Mg4ZnSSeTe3 (Cm) by CAM-B3LYP -> theoretical smallest direct gap 5.118 eV
GeAs2Te4 (R-3m) by r²SCAN+rVV10+SOC -> theoretical smallest direct gap 0.321 eV
Rb₄MgP₂ (R3̄m) by HISS -> theoretical smallest direct gap 1.421 eV
ordered Mg₀.₂Cd₀.₈S (R3m) by r²SCAN+rVV10 -> theoretical smallest direct gap 1.776 eV
Mg₂PbSnS₄ (Pmm2) by DFT (r2SCAN) -> theoretical smallest direct gap 1.306 eV
BaZnPH (P3m1) by DFT (PBEsol) -> theoretical smallest direct gap 1.601 eV
Hf2GeSiO8 (C2/m) by B3PW91 -> theoretical smallest direct gap 3.570 eV
Cd5Se2Te3 (R3m) by HISS -> theoretical smallest direct gap 1.370 eV